Calculated properties

Within r²SCAN-L, a neutral Ga monovacancy in famatinite-type In0.75Ga0.25As (space group I-42m) (32-atom supercell, elemental reference states) is found to have an E_form of 3.4 eV.
Within r²SCAN, the neutral Ba self-interstitial in ordered Ba0.5Sr0.5Pt4B (space group P6/mmm) (36-atom supercell, elemental reference states) (remark: doubtful: a label or description may not fit the structure that was computed) is found to have an E_form of 4.2 eV.
A neutral I-on-In antisite in K2NaInI4 (space group P2/m) (32-atom supercell, elemental reference states) was studied in r²SCAN+D3(BJ)-ATM, where its E_form equals 1.2 eV.
Within r²SCAN+rVV10, a neutral La monovacancy in La2RhNi8Al (space group Cmmm) (36-atom supercell, elemental reference states) is found to have an E_form of 4.9 eV.